At the ωB97M-V//r2SCAN+rVV10 level, the reaction C3H9OSi* + H* → C3H10OSi at a full inhibitor layer of (dimethylamino)trimethylsilane (bound by SiMe3(NMe2) + H* → SiC3H9* + C2H7N; 3.1 per nm²) on m-HfO<sub>2</sub>(-111) with surface hydroxyls present as bridging OH (2.3 nm⁻²) and terminal OH (2.3 nm⁻²) (1.31 nm² supercell) (remark: r2SCAN+rVV10 missed its lab check on layers' densities and losses) shows an energy change of reaction, with the products still adsorbed of 0.69 eV, a reaction energy to the separated products of 2.09 eV and a gaseous product desorption energy of 1.40 eV.
At the transition-state theory on r2SCAN+rVV10 level, the reaction Cu(dmap)2 → C10H23CuN2O2* + H* (by C-H scission, with the H going to the surface's N; Cu(dmap)2 = bis(1-dimethylamino-2-propoxo)copper) on pristine (100) surface of TiN (A = 1.78 nm², P = 10 Pa) (remark: this method missed its lab check on sticking probabilities; the adsorbed molecule has a nearly broken bond; the product can fall back, so it assumes a further step that takes 1 s; with estimated vibrations) shows a common logarithm of the net per-site reaction rate in s⁻¹ at 150 °C, competition from other reactions ignored of -15.0, a common logarithm of the net per-site reaction rate in s⁻¹ at 250 °C, competition from other reactions ignored of -12.1, a common logarithm of the net per-site reaction rate in s⁻¹ at 350 °C, competition from other reactions ignored of -10.1 and a common logarithm of the net per-site reaction rate in s⁻¹ at 450 °C, competition from other reactions ignored of -8.7.
At the transition-state theory on HSE06-D3(BJ)//r2SCAN+rVV10 level, the reaction Ru(EtCp)* + H2 → RuH(EtCp)* + H* (with that H on an atom that held the fragment) on amorphous SiO<sub>2</sub> surface with an OH density of 4.1 nm⁻² and chemisorbed O-Ru(EtCp)* formed when Ru(EtCp)(NC4H4) reacts at O-H* and releases pyrrole (A = 1.45 nm², P = 10 Pa) (remark: not checked against measurements; no saddle was found; one patch of a glass that a learned potential made; the precursor's own reaction is doubtful; the product can fall back, so it assumes a further step that takes 1 s; the slab has a lower form) shows a common logarithm of the net per-site reaction rate in s⁻¹ at 150 °C, competition from other reactions ignored of -16.4, a common logarithm of the net per-site reaction rate in s⁻¹ at 250 °C, competition from other reactions ignored of -15.3, a common logarithm of the net per-site reaction rate in s⁻¹ at 350 °C, competition from other reactions ignored of -14.5 and a common logarithm of the net per-site reaction rate in s⁻¹ at 450 °C, competition from other reactions ignored of -14.0.
At the transition-state theory on r2SCAN+rVV10 level, the reaction C2H5S* → C2H5* + S* at a full inhibitor layer of diethyl disulfide (bound by Et2S2 → 2 C2H5S*; 2.5 per nm²) on bare ruthenium(0001) (1.57 nm² supercell) (remark: this method missed its lab check on layers' densities and losses; the products may lie far above their lowest places; with estimated vibrations) shows a log10 of the backward rate constant (s⁻¹) at 250 °C of 8.3.